First-principles data

A Ga atom (bonded to 4 O; 4.00 Å from the defect) at an O vacancy (charge 0; the missing O was bonded to 2 In and 1 Ga; nearest metals Ga at 1.7 Å, In at 1.9 Å, In at 2.0 Å, Ga at 3.7 Å and In at 3.7 Å) in indium gallium oxide (amorphous, 1 In per 1 Ga) was studied in LAK on r2SCAN geometries (remark: such values missed their lab check; a learned potential made the glass; the structure isn't a minimum in HSE06), where its quadrupole coupling C_Q of ⁷¹Ga equals -19.5 MHz.
the aqueous cleavage of the Ge-Ge bond of GeH3-GeH3 (a cluster model of germanium) by HF (3 further explicit waters, etchant at 1 mol/L, direct path with no adduct) was studied in ωB97M-V/SMD//B3LYP-D4 (remark: this method missed its lab check; the change with temperature is unreliable; ωB97M-V's barriers for Ge and SiGe are far above those from measured etch rates), where its Gibbs energy barrier at 80 °C (largest rise from the reactants or any minimum reached first) equals 164.2 kJ/mol and its log10 of the Eyring rate per bond in s⁻¹ (80 °C, 1 mol/L of etchant) equals -11.4.
Within rev-vdW-DF2, H2O adsorbed on Al/Co-terminated CoAl(110) is found to have a shortest bond from adsorbate O to surface Al of 2.11 Å and a O-H bond length within the adsorbate of 0.98 Å.
Within PBE0-D3(BJ)//ωB97X-D3(BJ), the gas-phase dissociation MoFCl5 → MoCl5 + F (remark: not checked against measurements) is found to have a bond dissociation energy at 0 K of 2.71 eV.
an adlayer of atomic P on Al/Ni-terminated NiAl(110) (0.94 nm² cell) was studied in rev-vdW-DF2 (remark: not checked against measurements), where its mean formation energy per adsorbate (1.1 per nm², against PH3(g) and H2(g)) equals -1.07 eV, its mean formation energy per adsorbate (4.3 per nm², against PH3(g) and H2(g)) equals -1.03 eV, its mean formation energy per adsorbate (6.4 per nm², against PH3(g) and H2(g)) equals -0.91 eV, its mean formation energy per adsorbate (8.5 per nm², against PH3(g) and H2(g)) equals -0.82 eV, its mean formation energy per adsorbate (10.7 per nm², against PH3(g) and H2(g)) equals -0.72 eV and its mean formation energy per adsorbate (12.8 per nm², against PH3(g) and H2(g)) equals -0.63 eV.
Zn on Ga's site in zinc-blende GaP in F-43m (charge -1) was studied in HSE06, where its distance from Zn to P (the 4 nearest P) equals 2.36 Å and its stretching force constant between Zn and P (the 4 nearest P) equals 5.0 eV/Å².
The Si_Al–B_Al pair in AlN (aluminum nitride) (in its lowest form at each charge) was studied in r2SCAN (remark: not checked against measurements), where its relaxation volume (charge +1, Fermi level at the valence band top) equals -10.3 Å³, its relaxation volume (charge +1, Fermi level at the conduction band bottom) equals -3.5 Å³, its slope of the formation energy with tensile biaxial strain in the (001) plane (charge +1, Fermi level at the valence band top) equals 273 meV/%, its slope of the formation energy with tensile strain under uniaxial stress along [100] (charge +1, Fermi level at the valence band top, minimum over orientations) equals 62 meV/% and its slope of the formation energy with tensile strain under uniaxial stress along [100] (charge +1, Fermi level at the valence band top, maximum over orientations) equals 154 meV/%.
Within PBE0-D3(BJ)//ωB97X-D3(BJ), the C⁺ + F⁻ ion-pair channel in gas-phase electron–CF collisions (remark: not checked against measurements) is found to have a thermochemical threshold energy at 0 K of 14.04 eV.
Mg and Hf co-doped wurtzite GaN (8.33% and 8.33% of cation sites, respectively) ((0001) film at +2% biaxial strain, one quasi-random Ga40Mg4Hf4N48 cell) was studied in r2SCAN (remark: not checked against measurements), where its electromechanical coupling kt² equals 6.8 %.
an N dangling bond (backed by two Si and one Ga) near the interface of Si3N4 on the polar faces of Al0.25Ga0.75N (1.1 Å into the amorphous Si3N4 from interface 1, the metal face, (0001), of Al0.25Ga0.75N against Si3N4) was studied in TASK (remark: one site in one model; one charge is only metastable; the glass itself may hold the carrier; the same calculation in HSE06 missed its lab check), where its transition level above valence band of Al0.25Ga0.75N (+1/0) equals 0.70 eV.
Within ωB97M-V//ωB97X-D3(BJ), gaseous AlCl(NCO) (name: chloro(isocyanato)aluminium) (remark: not checked against measurements) is found to have a vertical ionization energy of 8.62 eV, an adiabatic ionization energy of 7.58 eV, a vertical electron affinity of 1.87 eV, an adiabatic electron affinity of 2.44 eV and an anion vertical detachment energy of 2.96 eV.
AlFI2* → AlFI* + I* on the Al-terminated Al3Ta(110) surface was studied in RPBE//rev-vdW-DF2, where its activation barrier from the adsorbed reactant equals 0.49 eV and its energy of the transition state relative to the gas-phase reactant equals -1.24 eV.
NaSn2As2 in R-3m (r2SCAN structure) was studied in PBEsol + Boltzmann transport with a constant relaxation time (remark: the same calculation in r2SCAN missed its lab check on Hall coefficients for a constant mean free path; without dispersion, so weakly bound layers or chains may lie too far apart; the mean Hall coefficient's sign depends on the scattering that is assumed; so anisotropic that a polycrystal's value can lie far from the mean), where its ordinary weak-field Hall coefficient at 295 K (negative if electron-like) (field along a) equals -6.97 ×10⁻¹⁰ m³/C, its ordinary weak-field Hall coefficient at 295 K (negative if electron-like) (field along c) equals -6.85 ×10⁻¹⁰ m³/C and its ordinary weak-field Hall coefficient at 295 K (negative if electron-like) (averaged over directions) equals -6.93 ×10⁻¹⁰ m³/C.
A Nb_In center in InAs (indium(III) arsenide) was studied in DD-RSH-CAM (remark: spin-orbit coupling matters here, and is left out; less sure for a partly filled d or f shell; this method missed its lab check), where its transition level above valence band (+1/0) equals 0.33 eV and its transition level below conduction band (+1/0) equals 0.21 eV.
A P_i center in o-hafnia in Pca2_1, #29 was studied in r2SCAN with HSE06 band edges (remark: a lower state may be missing), where its highest stable charge equals 5 e and its lowest stable charge equals -3 e.
Within optB88-vdW//r2SCAN+rVV10, the reaction Si-H* + PCl3 → Si-Cl* + PHCl2 on Si(110):H with one Si–H bond per top-layer atom (1.25 nm² cell) (remark: r2SCAN+rVV10 missed its lab check on barriers) is found to have an activation barrier (from the adsorbed state) of 1.84 eV and a transition-state energy (relative to the separated reactants) of 1.44 eV.
An Au_Si center in alpha-quartz silicon dioxide (net spin 1 μB at charge 0 and 0 μB at charge -1) was studied in HSE06, where its transition level above valence band (0/-1) equals 2.22 eV and its transition level below conduction band (0/-1) equals 5.61 eV.
AlH(N(CH3)3) adsorbed on Ru(0001) was studied in r2SCAN+rVV10//rev-vdW-DF2 (remark: the same calculation in rev-vdW-DF2 missed its lab check), where its formation energy (against Al(s), CH4(g), NH3(g) and H2(g)) equals -0.39 eV.
gaseous CHF2CN (name: difluoroacetonitrile) was studied in CCSD(T)//ωB97X-D3(BJ), where its vertical ionization energy equals 13.89 eV and its adiabatic ionization energy equals 13.30 eV.
the HCl-induced splitting of the Si–N bond in a water-solvated silicon nitride cluster (Si(NH2)2F-NHSiH3) (3 further explicit waters, etchant at 1 mol/L, its parts already together, associative path) was studied in DLPNO-CCSD(T)/CBS//B3LYP-D4 plus ωB97M-V/SMD solvation (remark: this method missed its lab check), where its Gibbs energy of the reactant complex relative to the separated reactants (25 °C) equals -22.6 kJ/mol, its Gibbs energy of the first transition state relative to the separated reactants (Si-O forms, 25 °C) equals 0.8 kJ/mol, its Gibbs energy of the first intermediate relative to the separated reactants (adduct, 25 °C) equals -36.0 kJ/mol, its Gibbs energy of the second transition state relative to the separated reactants (H transfer, 25 °C) equals 1.2 kJ/mol, its Gibbs energy of the second intermediate relative to the separated reactants (adduct, 25 °C) equals -25.9 kJ/mol and its Gibbs energy of the third transition state relative to the separated reactants (H transfer, 25 °C) equals -19.7 kJ/mol.
Within ωB97M-V without VV10//ωB97X-D3(BJ), gaseous SeHMe (name: hydrido(methyl)selenium) is found to have a dipole moment of 1.31 D.
the gas-phase reaction Sn(OiPr)4 → SnH(OiPr)3 + Me2CO was studied in PBE0-D3(BJ) (remark: not checked against measurements), where its reaction enthalpy at 298 K equals 82.3 kJ/mol and its reaction entropy at 298 K and 1 bar equals 218 J/(mol K).
A K_Mo center in molybdenite (molybdenum disulphide) in P6_3/mmc, #194 was studied in HSE06 (remark: not converged with the cell's size), where its transition level above valence band (0/-1) equals 0.28 eV and its transition level below conduction band (0/-1) equals 1.17 eV.
Within r2SCAN+rVV10, Y-substituted polar orthorhombic HfO2 with Y on 6.25% of cation sites, having compensating vacancies on 1.56% and uncompensated vacancies on 1.56% of its O sites (stress-free, one quasi-random Hf30Y2O62 cell, uniform polarization reversal with oxygen crossing the cation planes, through Pbcm) (remark: this method missed its lab check; real films switch at far lower fields) is found to have an intrinsic coercive field from the path's steepest slope (forward) of 18.6 MV/cm and an intrinsic coercive field from the path's steepest slope (backward) of 17.1 MV/cm.